DD-RSH-CAM predicts that a lead dopant on a gallium site in ordered Ga0.75Al0.25P (space group P-43m) (ordered alloy) has a distance from the Pb atom to its nearest neighbour, P (charge +1) of 2.54 Å, a displacement of the Pb atom from the lattice site (charge +1) of 0.00 Å, a distance from the Pb atom to its nearest neighbour, P (charge 0) of 2.63 Å, a displacement of the Pb atom from the lattice site (charge 0) of 0.01 Å, a distance from the Pb atom to its nearest neighbour, P (charge -1) of 2.69 Å and a displacement of the Pb atom from the lattice site (charge -1) of 0.34 Å.